Computed values

GaAs, tellurium–vacancy complex (TeAs–VAs), total magnetic moment 1 μB for q = +1 and 0 μB for q = 0
functional: HSE
remark: one charge is never the lowest (negative U); such values missed their lab check
relaxation energy (charge 0, from the geometry of charge +1): 0.49 eV

a-HfF4, reaction Hf* + 4 F* + 4 Ga(NMe2)3(g) → Hf vacancy + Hf(NMe2)4(g) + 4 GaF(NMe2)2(g) at a top Hf atom (originally bonded to 6 F), simulation cell with a 1.39 nm² cross-section parallel to the surface
functional: rev-vdW-DF2//r2SCAN+rVV10
remark: r2SCAN+rVV10 missed its lab check on which materials etch; one site of one small amorphous model
overall reaction energy per atom removed: 4.02 eV

a-SiO2 surface at a coverage of 4.1 OH/nm², band of the Si-O stretch of OH bonded to Si (mixed with the motion of the slab's own bonds; the lower in wavenumber of 2 such; 2 modes per cell) at the reacting site after the step O-H* + SiH3(NiPr2) → O-SiH3* + HNiPr2, cell covering 1.5 square nanometres
functional: rev-vdW-DF2
remark: not checked against measurements; one small patch, and a learned potential made the glass; the product may have lower forms
infrared intensity (per cell, field normal to the surface): 21 km/mol

reaction of SiF3I with HI to form SiF2I2 and HF in the gas phase
functional: ωB97X-D3(BJ)
Si-I distance (new bond in the first product): 2.38 Å
Si-I Mayer bond order (new bond in the first product): 1.24
Hirshfeld charge on the Si in the first product: 0.39 e
H-F distance (new bond in the second product): 0.93 Å
H-F Mayer bond order (new bond in the second product): 0.97